Simulation summary

the CsCl-type NiAl(110) / C11b WSi2(110) junction, listed from the bottom up, matched at 8:5 surface cells, strained by up to 1.6%, each crystal's close-packed rows turned from the last one's by 24°
functional: RPBE
remark: the same calculation in r2SCAN missed its lab check; an idealized interface
adhesion energy of WSi2 on NiAl: 2.60 J/m2

4H-SiC (P6_3mc), Zn incorporated on the Si sublattice, 4H polytype, hexagonal (h) Si site, charge -2, no free-carrier scattering, 1e20 defects/cm³
functional: PBEsol (partly with r²SCAN force constants) + T-matrix and Boltzmann transport
remark: the same calculation in r2SCAN missed its lab check on dopants that give free carriers; the defect's scattering is probably a little low; from a small supercell, whose images affect the defect strongly
κ_lat perpendicular to c at 300 K: 199 W m-1 K-1
c-axis lattice thermal conductivity κL at 300 K: 177 W m-1 K-1

alpha-quartz SiO2 (P3221), P on Si's site next to interstitial H, in its lowest form at each charge
functional: r²SCAN
remark: not checked against measurements
lowest eigenvalue of the elastic dipole tensor in charge state 0 (positive for lattice expansion): -5.9 eV
middle principal value of the elastic dipole tensor Pij at q = 0 (positive = expands the crystal): 4.3 eV
highest principal component of the elastic dipole tensor, P_max (charge state 0, positive for expansion of the host): 4.7 eV

Mg + Zr system (two neutral atoms in free space), lowest electronic state found, classical scattering by the repulsive part of the potential, by centre-of-mass energy
functional: scalar-relativistic ωB97M-V
remark: not checked against measurements
cross section for momentum transfer at an energy of 100 eV: 3.73 Å²
cross section for momentum transfer at an energy of 300 eV: 2.04 Å²
cross section for momentum transfer at an energy of 1000 eV: 0.992 Å²
cross section for momentum transfer at an energy of 3000 eV: 0.462 Å²

amorphous Al2O3 with 7.2 F per nm², surface Al atom (bonded to F and 4 O, and to O of the adsorbate; 1.7 Å below the adsorbate-free surface's top heavy atom) beside intact adsorbed iPrOH, coverage 0.90 per nm²
functional: PBEsol ΔSCF on r²SCAN+rVV10 geometries
remark: its lab check passed, but had no case like this; one small patch, and a learned potential made the glass; the surface is metastable, as it has a lower form
Al 2p3/2 chemical shift referenced to the substrate's own Al 2p3/2 line: 0.60 eV

dissociative ionization of gas-phase MoFCl4 by electron impact to give MoCl4⁺ + F + 2e⁻
functional: PBE0-D3(BJ)//ωB97X-D3(BJ)
remark: not checked against measurements
0 K thermochemical threshold energy: 12.03 eV

IrAl (Pm-3m), randomly placed Ir vacancies, 2.8 per 100 lattice sites, or 6% of the Ir sites, atoms at rest, averaged over directions
functional: LDA + Kubo-Greenwood on PBEsol geometries
remark: not checked against measurements; over 15% unsure, as the sampled cells differ; the extrapolation to zero broadening is over 20% unsure; spin-orbit coupling, which is left out, would probably raise it
ρ_res: 23.6 μΩ-cm
residual resistivity per unit defect concentration: 8.3 μΩ cm per % of sites

CCC(C)O adsorbed on the Ru(10-11) surface
functional: rev-vdW-DF2
net Bader charge of the adsorbate: -1.25 e
work-function difference between the surface with and without the adsorbate, one adsorbate per 0.93 nm²: 0.76 eV
highest adsorbate normal-mode frequency (harmonic approximation): 1691 cm^-1

hexagonal GaN, Ga on the N site, charge -2, atom: N with 4 Ga at 1.90 to 1.99 Å, 3.3 Å from the defect
functional: PBEsol ΔSCF on r²SCAN geometries
remark: such values missed their lab check
N 1s binding energy shift with respect to the pristine bulk: -1.03 eV

LuCuAs2 (P4/nmm), r2SCAN structure
functional: PBEsol + Boltzmann transport with a constant relaxation time
remark: the same calculation in r2SCAN missed its lab check on Hall coefficients for a constant mean free path; the mean Hall coefficient's sign depends on the scattering that is assumed; so anisotropic that a polycrystal's value can lie far from the mean
ordinary RH at 295 K (H ∥ a, low-field limit, negative if electron-like): -11.4 ×10⁻¹⁰ m³/C
initial slope dρ_H/dB of the ordinary Hall resistivity at 295 K for B ∥ c (negative if electron-like): 0.055 ×10⁻¹⁰ m³/C
ordinary Hall coefficient R0 in the weak-field limit at 295 K, averaged over directions (negative for electron-like carriers): -7.57 ×10⁻¹⁰ m³/C

gas-phase ion-pair formation e⁻ + GeMe(NH2) → GeMe⁺ + NH2⁻ + e⁻
functional: PBE0-D3(BJ)//ωB97X-D3(BJ)
remark: not checked against measurements
0 K thermochemical threshold energy: 10.16 eV

gaseous InS, name: indium monosulfide
functional: PBE0-D3(BJ)//ωB97X-D3(BJ)
remark: not checked against measurements
ionization energy without geometry relaxation: 8.71 eV
AIE: 8.35 eV
E(neutral) − E(anion) with both at the neutral equilibrium geometry: 2.56 eV
adiabatic electron affinity EA_ad: 2.57 eV
E(neutral) − E(anion) at the anion's equilibrium geometry: 2.58 eV